DFT results

Calculations on a (010)-oriented Sm$_{2}$MoMn$_{3}$Ge$_{4}$ surface (C222, no. 21) with r²SCAN yield a work function of 2.57 eV.
With r²SCAN, we obtain for the (110) surface of Sc2Mn3Fe (Cmcm) a work function of 3.43 eV.
Calculations on the (101) surface of FeAg (P4/mmm) with r²SCAN yield a work function of 4.53 eV.
Calculations on a (221)-oriented Ti$_{2}$VMn surface (Fm$\bar{3}$m, no. 225) with r²SCAN yield a work function of 3.50 eV.
With r²SCAN, we obtain for a (10$\bar{1}$7)-oriented Ta$_{2}$Co$_{3}$Ni surface (R$\bar{3}$m, no. 166) a work function of 4.18 eV.
With r²SCAN, we obtain for a (311)-oriented TiW$_{2}$Fe surface (Fm$\bar{3}$m, no. 225) a work function of 3.81 eV.
With r²SCAN, we obtain for the (210) surface of ZrTc (Pm-3m) a work function of 3.69 eV.
With r²SCAN, we obtain for a (0001)-oriented LiSc$_{5}$P$_{4}$S$_{2}$ surface (R$\bar{3}$m, no. 166) a work function of 2.85 eV.
With r²SCAN, we obtain for a (101)-oriented ZrReSi surface (Pnma, no. 62) a work function of 3.64 eV.
With r²SCAN, we obtain for a (113)-oriented Co$_{3}$Ni$_{4}$Pt surface (P4/mmm, no. 123) a work function of 4.84 eV.
Calculations on the (0001) surface of TiV2Pd9 (P-3m1) with r²SCAN yield a work function of 4.69 eV.
With r²SCAN, we obtain for the (001) surface of Mn4Pd (I4/m) a work function of 3.85 eV.
With r²SCAN, we obtain for a (001)-oriented Ta$_{2}$CN surface (I4$_{1}$/amd, no. 141) a work function of 3.42 eV.
Calculations on a (210)-oriented VW surface (Pm$\bar{3}$m, no. 221) with r²SCAN yield a work function of 4.23 eV.
With r²SCAN, we obtain for a (100)-oriented Mn$_{2}$CoGa surface (P4$_{2}$/mnm, no. 136) a work function of 4.28 eV.
Calculations on a (10$\bar{1}$)-oriented Li$_{2}$Mn$_{2}$GaTe$_{5}$ surface (C2, no. 5) with r²SCAN yield a work function of 4.83 eV.